r²SCAN run on orthorhombic Na₂PtO₂ in Immm finished: computed least direct gap = 2.30 eV
HSE06 run on monoclinic Li₂HfO₃ in C2/m finished: computed least direct gap = 6.33 eV